Calculated properties

Br4LiNaSr [Cm, #8], at 3 GPa / hybrid DFT (HSE06) / largest Na–ligand distance in the first coordination shell: 2.839 Å / ΔV/V: -15.98 %
Na3Li3TePo2 [Imm2], +2.25% uniaxial strain along [001] / DFT (r2SCAN) / largest Na–ligand distance in the first coordination shell: 3.704 Å / ⟨ε_⊥⟩: -0.583 %
Na2O4Pd3 [Immm, #71] / hybrid DFT (HSE06) / largest Na–ligand distance in the first coordination shell: 2.352 Å
Li2NaRh3Sn3Zr3 [Imm2, #44], at 9 GPa / hybrid DFT (HSE06) / largest Na–ligand distance in the first coordination shell: 2.792 Å / ΔV/V: -5.747 %
ClF3H2Na2 [Pm, #6], +4.5% biaxial strain in the (001) plane / hybrid DFT (HSE06) / largest Na–ligand distance in the first coordination shell: 2.985 Å / strain along the (001) plane normal: -2.599 %
NaGaAs [C2/m], at 6 GPa / hybrid DFT (HSE06) / largest Na–ligand distance in the first coordination shell: 2.862 Å / ΔV/V: -12.07 %
Na2AuCoO4 [Cm], +1.5% biaxial strain in the (100) plane / hybrid DFT (HSE06) / largest Na–ligand distance in the first coordination shell: 2.652 Å / strain along the (100) plane normal: -0.193 %
NaLa2TaO6 [P21/c], -2.4% biaxial strain in the (010) plane / DFT (r2SCAN) / largest Na–ligand distance in the first coordination shell: 2.357 Å / strain along the (010) plane normal: 2.302 %